Computed values

TiNb3C2As2 [P3m1] was studied in DFT-PBEsol, where its volume per atom equals 13.7 Å3/atom.

Within DFT-HSE06, ScTe [Fm-3m] is found to have a calculated energy gap of 0.00 eV.